DFT results

| Crystal | Symmetry | System | Method | Remark | Result |
|---|---|---|---|---|---|
| InAs | F-43m | in compression along [100], other stresses relaxed | DFT-r2SCAN | - | transverse strain ε⊥ orthogonal to [010] and the load under an applied compressive strain of 0.8% 0.3 %; transverse strain ε⊥ orthogonal to [010] and the load under an applied compressive strain of 2% 0.7 %; transverse strain ε⊥ orthogonal to [010] and the load under an applied compressive strain of 4% 1.5 %; transverse strain ε⊥ orthogonal to [010] and the load under an applied compressive strain of 6% 2.3 %; transverse strain ε⊥ orthogonal to [010] and the load under an applied compressive strain of 8% 3.1 %; transverse strain ε⊥ orthogonal to [010] and the load under an applied compressive strain of 10% 3.9 % |
| TaC | Fm-3m | in tension along [100], other stresses relaxed | DFT-r2SCAN | past the first instability in r2SCAN | transverse strain perpendicular to the loading direction and to [010] at 5% tensile strain -0.7 % |
| GaN | P63mc | ordered alloy with Al on 1 of 8 Ga sites, wurtzite structure, neutral Ga7AlN8 cell of symmetry P3m1, in tension along [0001], other stresses relaxed | DFT-r2SCAN | - | transverse strain perpendicular to the loading direction and to [2-1-10] at 13.4% tensile strain -1.3 %; transverse strain perpendicular to the loading direction and to [2-1-10] at 15% tensile strain -1.2 %; transverse strain perpendicular to the loading direction and to [2-1-10] at 17.5% tensile strain -0.7 % |
| AlAs | F-43m | under [210] uniaxial tensile stress | DFT-r2SCAN | - | transverse strain along [001] at 30% tensile strain -18.5 % |
| TiAl | P4/mmm | L10 phase, relaxed tension in the [110] direction | DFT-r2SCAN | past the first instability in r2SCAN | transverse strain perpendicular to the loading direction and to [001] at 7.5% tensile strain -0.7 %; transverse strain perpendicular to the loading direction and to [001] at 10% tensile strain -0.8 %; transverse strain perpendicular to the loading direction and to [001] at 12.5% tensile strain -1.0 %; transverse strain perpendicular to the loading direction and to [001] at 13.9% tensile strain -1.0 %; transverse strain perpendicular to the loading direction and to [001] at 15% tensile strain -1.1 %; transverse strain perpendicular to the loading direction and to [001] at 15.6% tensile strain -1.1 % |
| CoAl | Pm-3m | uniaxial tension along [100] superimposed on a constant hydrostatic pressure of 4 GPa, other stress components relaxed, stress and strain relative to the hydrostatic state | DFT-r2SCAN | run without spin, though a magnetic state lies lower at the highest stress; past the first instability in r2SCAN | transverse strain perpendicular to the loading direction and to [010] at 57.5% tensile strain -11.3 %; transverse strain perpendicular to the loading direction and to [010] at 60% tensile strain -11.5 %; transverse strain perpendicular to the loading direction and to [010] at 62.5% tensile strain -11.6 %; transverse strain perpendicular to the loading direction and to [010] at 65% tensile strain -11.8 %; transverse strain perpendicular to the loading direction and to [010] at 67.5% tensile strain -12.0 %; transverse strain perpendicular to the loading direction and to [010] at 70% tensile strain -12.1 % |
| MgAl2O4 | Fd-3m | spinel structure, uniaxial tension along [110], other stresses relaxed | DFT-r2SCAN | - | transverse strain perpendicular to the loading direction and to [001] at 1% tensile strain 0.1 %; transverse strain perpendicular to the loading direction and to [001] at 2.5% tensile strain 0.2 %; transverse strain perpendicular to the loading direction and to [001] at 5% tensile strain 0.4 %; transverse strain perpendicular to the loading direction and to [001] at 7.5% tensile strain 0.7 %; transverse strain perpendicular to the loading direction and to [001] at 10% tensile strain 1.0 %; transverse strain perpendicular to the loading direction and to [001] at 12.5% tensile strain 1.2 % |
| GeTe | R3m | polar rhombohedral structure, in compression along [10-10], other stresses relaxed | DFT-r2SCAN | past the first instability in r2SCAN | transverse strain ε_[-12-10] under an applied compressive strain of 24% 17.6 % |
| PtAl2 | Fm-3m | fluorite, under uniaxial compressive stress in the [110] direction | DFT-r2SCAN | - | transverse strain ε⊥ orthogonal to [001] and the load under an applied compressive strain of 0.8% 0.2 %; transverse strain ε⊥ orthogonal to [001] and the load under an applied compressive strain of 2% 0.5 %; transverse strain ε⊥ orthogonal to [001] and the load under an applied compressive strain of 4% 1.0 %; transverse strain ε⊥ orthogonal to [001] and the load under an applied compressive strain of 5% 1.3 % |
| W | Im-3m | ordered substitutional alloy with As occupying 1/16 of the W sites, W15As (Pm-3m), neutral cell, [100] uniaxial tension with lateral and shear stresses relaxed | DFT-r2SCAN | - | transverse strain perpendicular to the loading direction and to [010] at 14.2% tensile strain -4.5 %; transverse strain perpendicular to the loading direction and to [010] at 15% tensile strain -4.8 %; transverse strain perpendicular to the loading direction and to [010] at 16.2% tensile strain -5.3 %; transverse strain perpendicular to the loading direction and to [010] at 17.5% tensile strain -5.8 % |
| TiO2 | P42/mnm | rutile-type, [100] uniaxial tension, all other stress components relaxed | DFT-r2SCAN | past the first instability in r2SCAN | transverse strain perpendicular to the loading direction and to [010] at 2.5% tensile strain -0.4 %; transverse strain perpendicular to the loading direction and to [010] at 5% tensile strain -0.8 %; transverse strain perpendicular to the loading direction and to [010] at 7.5% tensile strain -1.2 %; transverse strain perpendicular to the loading direction and to [010] at 10% tensile strain -1.6 %; transverse strain perpendicular to the loading direction and to [010] at 12.5% tensile strain -1.9 %; transverse strain perpendicular to the loading direction and to [010] at 15% tensile strain -2.3 % |
| InN | P63mc | wurtzite structure, in tension along [0001], other stresses relaxed | DFT-r2SCAN | - | transverse strain perpendicular to the loading direction and to [2-1-10] at 20% tensile strain -1.8 % |
| InP | P63mc | wurtzite, uniaxial tension along [10-10], all other stress components relaxed | DFT-r2SCAN | - | transverse strain perpendicular to the loading direction and to [-12-10] at 15% tensile strain -3.0 %; transverse strain perpendicular to the loading direction and to [-12-10] at 17.5% tensile strain -3.6 %; transverse strain perpendicular to the loading direction and to [-12-10] at 18.4% tensile strain -3.7 %; transverse strain perpendicular to the loading direction and to [-12-10] at 20% tensile strain -4.0 %; transverse strain perpendicular to the loading direction and to [-12-10] at 22.5% tensile strain -4.1 % |
| RuSi | Pm-3m | uniaxial tension along [100] superimposed on a constant hydrostatic pressure of 4 GPa, other stress components relaxed, stress and strain relative to the hydrostatic state | DFT-r2SCAN | - | transverse strain along [010] at 1% tensile strain -0.2 %; transverse strain along [010] at 2.5% tensile strain -0.5 %; transverse strain along [010] at 5% tensile strain -1.0 %; transverse strain along [010] at 7.5% tensile strain -1.6 % |
| Ge | Fd-3m | ordered alloy with Si on 1 of 32 Ge sites, neutral Ge31Si cell of symmetry I-43m, in tension along [111], other stresses relaxed | DFT-r2SCAN | - | transverse strain along [1-10] at 15% tensile strain -1.2 %; transverse strain along [1-10] at 17.5% tensile strain -1.3 %; transverse strain along [1-10] at 20% tensile strain -1.3 % |
| Ni3Si | Pm-3m | L1_2 phase, under uniaxial tensile stress along [111] | DFT-r2SCAN | - | transverse strain perpendicular to the loading direction and to [1-10] at 1% tensile strain -0.2 %; transverse strain perpendicular to the loading direction and to [1-10] at 2.5% tensile strain -0.6 %; transverse strain perpendicular to the loading direction and to [1-10] at 5% tensile strain -1.0 %; transverse strain perpendicular to the loading direction and to [1-10] at 7.5% tensile strain -1.4 % |